DFT results

compound & case & method & remark & ⁶⁷Zn NMR quadrupolar coupling parameter C_Q [MHz] \\
\hline
amorphous InGaZnO4 (cooled at 3 K/ps) & Zn atom (bonded to 4 O at 1.91 to 2.01 Å) (the lower in coupling of 2 such), defect-free, quenched sample 8 & HSE06 on r2SCAN geometries & such values missed their lab check; a learned potential made the glass & -18.9 \\